Compound, Space group, System, Functional, Remark, Substitution energy [eV]
tetragonal platinum(II) sulfide, -, "substitutional silver impurity at the platinum site, sublattice concentration 1/16", WC, doubtful, 1.14
ScZrTe, "P4/nmm, No. 129", "substitutional hafnium impurity at the scandium site, sublattice concentration 1/8", DFT-HSE06, -, 1.07
PdPtNi2Ge2, P4mm, "Si substituting for Ge (next to 4 Ni, 1 Pd and 4 Pt), 1 in 8", DFT-PBEsol, -, -0.80
HfCoNi4, "F-43m, No. 216", "substitutional copper impurity at the nickel site, sublattice concentration 1/16", MACE-MPA-0 (machine-learned potential), -, 0.25
beta-B3Si, -, "substitutional bismuth impurity at the silicon site (site 1 of 2), sublattice concentration 1/16", r2SCAN+D3(BJ), -, 2.86
In4AlP4As, Imm2, "Sn substituting for In (site 3 of 4), 1 in 12", SevenNet-l3i5 (machine-learned potential), -, 0.50
A15 V3Au, Pm-3n, "Cd substituting for V, 1 in 24", DFT-HSE06, -, 1.08
Ag3AsO4, P-43n, "Zn substituting for Ag, 1 in 12", PET-OMAD-S (machine-learned potential), -, -1.83
Sn3Ge2Si7, "P3m1, No. 156", "substitutional aluminum impurity at the silicon site (site 7 of 7), sublattice concentration 1/21", DFT-r2SCAN, -, 0.54
Sr2Pt3Sn, "R-3m, No. 166", "substitutional lanthanum impurity at the strontium site, sublattice concentration 1/8", DFT-PBEsol, -, -0.51
ordered ZrW0.5Mo1.5, "R-3m, No. 166", "substitutional titanium impurity at the tungsten site, sublattice concentration 1/4", DFT-HSE06, -, 0.03
ordered Ga0.625Al0.375P0.75As0.25, "Cm, No. 8", "substitutional silicon impurity at the phosphorus site (site 4 of 6), sublattice concentration 1/12", r2SCAN+D3(BJ)-ATM, -, 2.04
rhombohedral antimony, "R-3m, No. 166", "zirconium on a lattice site, sublattice concentration 1/54", PET-OMat-S (machine-learned potential), -, 0.37
L12 Ni3Sn, "Pm-3m, No. 221", "substitutional niobium impurity at the tin site, sublattice concentration 1/8", PET-OMat-S (machine-learned potential), -, -0.42
ordered In0.375Ga0.625P0.25Sb0.75, "Pmm2, No. 25", "substitutional sulfur impurity at the phosphorus site (next to 2 Ga and 2 In), sublattice concentration 1/4", DFT (LDA), doubtful: it includes the strain energy of another functional's geometry, -0.37
cubic Laves phase TiCo2, -, "substitutional barium impurity at the titanium site, sublattice concentration 1/8", DFT-HSE06, -, 3.67
Ba6PtSb2, P31m, "As substituting for Sb, 1 in 6", DFT-r2SCAN, -, 0.04
Sr2Pd4InAs3, "C222, No. 21", "substitutional cobalt impurity at the palladium site (site 1 of 3), sublattice concentration 1/12", DFT-HSE06, -, 0.36
V3Fe, "Pm-3n, No. 223", "substitutional chromium impurity at the iron site, sublattice concentration 1/8", DFT-HSE06, -, 0.60
ScInSe2, "R3m, No. 160", "substitutional bromine impurity at the selenium site (site 2 of 2), sublattice concentration 1/14", N12, -, -0.04
K2NaIrH6, "Fm-3m, No. 225", "substitutional cadmium impurity at the iridium site, sublattice concentration 1/4", MS2, doubtful: it includes the strain energy of another functional's geometry, 3.94
SnMoS2Se2, "P1, No. 1", "substitutional chlorine impurity at the sulfur site (site 1 of 4), sublattice concentration 1/12", DFT (LDA), doubtful: it includes the strain energy of another functional's geometry, -1.36
PtNiCu2, "I4/mmm, No. 139", "substitutional cobalt impurity at the nickel site, sublattice concentration 1/8", r2SCAN+rVV10, "doubtful: the cells may be in different spin or electronic states, so their differences needn't come from the stated change", 0.08
SrV3O7, Pmmn, "Al substituting for V (9-fold site), 1 in 12", DFT-r2SCAN, -, 0.22